Within DFT-PBEsol, ordered Mg₀.₅Hg₀.₅Se in C2/m, no. 12 is found to have a lowest optical phonon at the zone centre (negative if imaginary) of -35.54 cm⁻¹.

Within r2SCAN+D3(BJ), Sn3GeS2Se6 in P3m1 is found to have a lowest optical phonon at the zone centre (negative if imaginary) of 15.76 cm⁻¹.

In2AlN3 in P3m1 was studied in DFT-r2SCAN, where its lowest optical phonon at the zone centre (negative if imaginary) equals 71.95 cm⁻¹, its mean lattice thermal conductivity at 300 K equals 55.19 W/(m K), its lattice thermal conductivity across the c axis at 300 K equals 61.18 W/(m K), its lattice thermal conductivity along the c axis at 300 K equals 43.20 W/(m K) and its mean lattice thermal conductivity at 300 K with a single isotope of each element equals 55.61 W/(m K).

C54-TiSi₂ (under uniaxial strain of -1.2% in the [100] direction) was studied in MACE-MPA-0 (machine-learned potential), where its lowest optical phonon at the zone centre (negative if imaginary) equals 184.1 cm⁻¹.

LiNbO3-type ZnTiO3 in R3c was studied in DFT-r2SCAN, where its lowest optical phonon at the zone centre (negative if imaginary) equals 127.1 cm⁻¹, its mean lattice thermal conductivity at 300 K equals 5.411 W/(m K), its lattice thermal conductivity across the c axis at 300 K equals 5.224 W/(m K), its lattice thermal conductivity along the c axis at 300 K equals 5.785 W/(m K) and its mean lattice thermal conductivity at 300 K with a single isotope of each element equals 5.452 W/(m K).

Within PET-OMat-S (machine-learned potential), NbW2Mo9 in Immm (+1.5% biaxial strain in the (010) plane, other dimensions held) is found to have a lowest optical phonon at the zone centre (negative if imaginary) of 124.4 cm⁻¹.

Experiment gives ScF3 (Pm-3m) a refractive index of 1.401 (at 589 nm). Within DFT-PBEsol, cubic ScF₃ is found to have a lowest optical phonon at the zone centre (negative if imaginary) of 129.4 cm⁻¹, a mean electronic relative permittivity of 2.243, a long-wavelength refractive index (mean over directions) of 1.498 and a birefringence (extraordinary less ordinary index) of 0.000.

Within DFT-r2SCAN, ordered Cs₀.₅K₀.₅H in R3m, no. 160 (in the unit cell of CsRbH₂) is found to have a lowest optical phonon at the zone centre (negative if imaginary) of 47.01 cm⁻¹, a mean electronic relative permittivity of 2.725, a long-wavelength refractive index (mean over directions) of 1.651 and a birefringence (extraordinary less ordinary index) of 0.023.

Within DFT-HSE06, Ag4CuAl5 in P-6m2 is found to have a lowest optical phonon at the zone centre (negative if imaginary) of 35.41 cm⁻¹.

Fe3GaAl2 in P4/mmm was studied in DFT-HSE06 (remark: doubtful: it relaxed to a cell whose proportions differ from the given one's by over 8%), where its lowest optical phonon at the zone centre (negative if imaginary) equals 111.8 cm⁻¹.

Within DFT-PBEsol, In4SnO8 in C2/m (-0.8% uniaxial strain along [001]) is found to have a lowest optical phonon at the zone centre (negative if imaginary) of 60.90 cm⁻¹.

L12 Ni₃Pd was studied in SevenNet-0 (machine-learned potential), where its lowest optical phonon at the zone centre (negative if imaginary) equals 148.9 cm⁻¹.

Within GFN1-xTB (tight binding), cubic BAs in F4̄3m, no. 216 (under uniaxial strain of +0.8% in the [110] direction) is found to have a lowest optical phonon at the zone centre (negative if imaginary) of 693.7 cm⁻¹.

Within PET-OMat-S (machine-learned potential), Sr₄GeSI₂ in P2/m, no. 10 is found to have a lowest optical phonon at the zone centre (negative if imaginary) of 46.81 cm⁻¹.

ZrSnSSe₃ in P3m1, no. 156 (under an applied pressure of 2 GPa) was studied in vdW-DF, where its lowest optical phonon at the zone centre (negative if imaginary) equals 17.36 cm⁻¹.

Y2GeBr2 in R-3m was studied in PET-OMat-S+D3(BJ) (machine-learned potential), where its lowest optical phonon at the zone centre (negative if imaginary) equals 75.80 cm⁻¹.

Within DFT-HSE06, Fe₂CrCSn in P4/mmm, no. 123 ([001] axis strained by +3%, remaining dimensions unchanged) (remark: doubtful) is found to have a lowest optical phonon at the zone centre (negative if imaginary) of 109.3 cm⁻¹.

Ba₂RhVO₆ in Fm3̄m, no. 225 was studied in DFT-r2SCAN, where its lowest optical phonon at the zone centre (negative if imaginary) equals 134.4 cm⁻¹, its mean lattice thermal conductivity at 300 K equals 6.560 W/(m K) and its mean lattice thermal conductivity at 300 K with a single isotope of each element equals 6.580 W/(m K).

Within DFT-r2SCAN, BaMg₂SeS₂ in Immm, no. 71 ([001] axis strained by +3%, remaining dimensions unchanged) is found to have a lowest optical phonon at the zone centre (negative if imaginary) of 49.41 cm⁻¹, a mean electronic relative permittivity of 4.795 and a long-wavelength refractive index (mean over directions) of 2.190.

Cu₂HgSnSe₂Te₂ in Fmm2, no. 42 was studied in DFT-r2SCAN, where its lowest optical phonon at the zone centre (negative if imaginary) equals 31.70 cm⁻¹, its mean lattice thermal conductivity at 300 K equals 1.673 W/(m K) and its mean lattice thermal conductivity at 300 K with a single isotope of each element equals 1.681 W/(m K).

Within MACE-MPA-0 (machine-learned potential), Nb₄W in I4/m, no. 87 ((001) biaxial strain, ε = +1.5%) is found to have a lowest optical phonon at the zone centre (negative if imaginary) of 128.3 cm⁻¹.

Within DFT-HSE06, LaTiAs in P4/nmm, no. 129 is found to have a lowest optical phonon at the zone centre (negative if imaginary) of 88.69 cm⁻¹.

Within DFT-HSE06, Ag4TiTe3S in Cm is found to have a lowest optical phonon at the zone centre (negative if imaginary) of 24.04 cm⁻¹.

SiC in Cmmm (at 9 GPa) was studied in DFT (LDA), where its lowest optical phonon at the zone centre (negative if imaginary) equals 212.6 cm⁻¹.

Within CHGNet 0.3.0 (machine-learned potential), CrGe₂ in P6₂22, no. 180 is found to have a lowest optical phonon at the zone centre (negative if imaginary) of 37.06 cm⁻¹.

Within DFT-r2SCAN, V₃Cr in P4/mmm, no. 123 (in the unit cell of Ta₃Cr) (remark: doubtful) is found to have a lowest optical phonon at the zone centre (negative if imaginary) of 142.8 cm⁻¹.

FePd₂Cu in P4/mmm, no. 123 (under uniaxial strain of -0.75% in the [001] direction) was studied in DFT-PBEsol, where its lowest optical phonon at the zone centre (negative if imaginary) equals 111.9 cm⁻¹.

Ca₂PF in Pmmn, no. 59 was studied in DFT-HSE06, where its lowest optical phonon at the zone centre (negative if imaginary) equals 96.38 cm⁻¹.

Within SevenNet-0 (machine-learned potential), AgIn2AsS2 in I-4m2 (at 4 GPa) is found to have a lowest optical phonon at the zone centre (negative if imaginary) of 31.39 cm⁻¹.

LaAuO2 in R-3m was studied in DFT-r2SCAN, where its lowest optical phonon at the zone centre (negative if imaginary) equals 82.33 cm⁻¹, its mean electronic relative permittivity equals 4.750, its long-wavelength refractive index (mean over directions) equals 2.179 and its birefringence (extraordinary less ordinary index) equals -0.020.

CsSiS3 in P-1 was studied in DFT-PBEsol, where its lowest optical phonon at the zone centre (negative if imaginary) equals 51.29 cm⁻¹, its mean electronic relative permittivity equals 4.779 and its long-wavelength refractive index (mean over directions) equals 2.186.

Li₂CdGeBr₆ in R3, no. 146 was studied in optB88-vdW, where its lowest optical phonon at the zone centre (negative if imaginary) equals 53.49 cm⁻¹.